First-principles data

Formula & System & Functional & Remark & Result \\
\hline
an extra V atom in amorphous Ti42Si8N50 & relaxed from the largest voids, mean over sites & DFT (r2SCAN) & this method missed its lab check; a learned potential made the glass; single hops understate the barrier to diffusion & activation energy of the lowest-barrier elementary jump 1.34 eV; solution energy at the saddle point of the lowest-barrier hop, relative to bulk V 0.78 eV \\
Sn atom inserted into amorphous NbN & relaxed from the largest voids, mean over sites & PBEsol on r2SCAN geometries & the same calculation in r2SCAN missed its lab check; a learned potential made the glass; the glass settled further at some sites; single hops understate the barrier to diffusion & activation energy of the lowest-barrier elementary jump 2.01 eV \\
Zn atom inserted into amorphous Cu$_{50}$Zr$_{50}$ & relaxed from the largest voids, mean over sites & PBEsol on r2SCAN geometries & the same calculation in r2SCAN missed its lab check; a learned potential made the glass; other atoms move most in some hops; single hops understate the barrier to diffusion & activation energy of the lowest-barrier elementary jump 0.69 eV \\
Y atom inserted into amorphous Ti$_{42}$Si$_8$N$_{50}$ & relaxed from the largest voids, mean over sites & RPBE on r2SCAN geometries & the same calculation in r2SCAN missed its lab check; a learned potential made the glass; a lower path may be missing; the glass settled further at some sites; single hops understate the barrier to diffusion & activation energy of the lowest-barrier elementary jump 2.02 eV; solution energy at the saddle point of the lowest-barrier hop, relative to bulk Y 0.78 eV \\
Zr atom inserted into amorphous Cu$_{50}$Zr$_{50}$ & relaxed from the largest voids, mean over sites & DFT (r2SCAN) & this method missed its lab check; a learned potential made the glass; single hops understate the barrier to diffusion & activation energy of the lowest-barrier elementary jump 1.23 eV \\
Ti atom inserted into amorphous Ni$_{60}$Nb$_{40}$ & relaxed from the largest voids, mean over sites & PBEsol on r2SCAN geometries & the same calculation in r2SCAN missed its lab check; a learned potential made the glass; single hops understate the barrier to diffusion & activation energy of the lowest-barrier elementary jump 1.29 eV \\
Si atom inserted into amorphous Hf$_{41}$Si$_{11}$N$_{48}$ & relaxed from the largest voids, mean over sites & DFT (r2SCAN) & this method missed its lab check; a learned potential made the glass; other atoms move most in some hops; single hops understate the barrier to diffusion & activation energy of the lowest-barrier elementary jump 0.92 eV; solution energy at the saddle point of the lowest-barrier hop, relative to bulk Si 1.85 eV \\
Zr atom inserted into amorphous Ta$_{39}$Al$_{14}$N$_{47}$ & relaxed from the largest voids, mean over sites & RPBE on r2SCAN geometries & the same calculation in r2SCAN missed its lab check; a learned potential made the glass; some hops end in hardly any well; other atoms move most in some hops; single hops understate the barrier to diffusion & activation energy of the lowest-barrier elementary jump 2.57 eV; solution energy at the saddle point of the lowest-barrier hop, relative to bulk Zr 2.23 eV \\